When an F atom (bonded to C, and to Mo of the surface; one of 2 alike) of intact adsorbed CF2 on bare Mo(110) (coverage 0.89 per nm²) is calculated with r2SCAN+rVV10 (remark: at best metastable, as a reacted form is lower), the bond distance R(F–C) is 1.41 angstrom, the d(F–Mo_surf) is 2.39 angstrom and the vertical offset Δz from the highest non-H atom of the pre-adsorption surface is 2.3 angstrom.